Simulation summary

With hybrid DFT (HSE06), we obtain for a (001) thin film of manganese disilicide (thickness of about 15 Å, with substitution of the outermost Si by Ge) a calculated band gap of 0.00 eV. With hybrid DFT (HSE06), we obtain for Ag6SiSO8 (I41/amd) a calculated band gap of 0.92 eV. With hybrid DFT (HSE06), we obtain for Cd$_2$Zn$_3$S$_3$Se$_2$ (100) (Imm2, No. 44) (6.0 Å thin film) a calculated band gap of 2.68 eV. Calculations on a sheet of YAsS4 (P-1) (2 layers) with HSE06+D3 yield a calculated band gap of 2.67 eV. With DFT (PBEsol), we obtain for Fe$_8$Si (I4/mmm, No. 139) (remark: doubtful) a calculated band gap of 0.00 eV. With hybrid DFT (HSE06), we obtain for a (100) thin film of IrSn$_4$ (thickness of about 13 Å, with substitution of the outermost Sn by Ge) a calculated band gap of 0.00 eV. With HSE06+D3(BJ), we obtain for Hf$_5$SSe$_9$ (Cm, No. 8) a calculated band gap of 1.18 eV. Calculations on the (100) surface of RhAg8 (I4/mmm) (8.5 Å film) with hybrid DFT (HSE06) yield a calculated band gap of 0.00 eV. With hybrid DFT (HSE06), we obtain for Hf$_2$B$_3$ (Cmcm, No. 63) a calculated band gap of 0.00 eV. Calculations on the (110) surface of TiIrCoAl (P4mm) (8.5 Å film) with HSE03 yield a calculated band gap of 0.00 eV. With hybrid DFT (HSE06), we obtain for Ru$_{12}$Al$_2$Ga (I4/m, No. 87) a calculated band gap of 0.00 eV. With HSEsol, we obtain for the (110) surface of Ru2IrSi3 (P4/mmm) (4.2 Å film) a calculated band gap of 0.00 eV.